Simulation summary

We ran HSE06 on an ultrathin sheet of Bi₄Sb₂Te₉ and found that its computed Eg is 1.17 eV.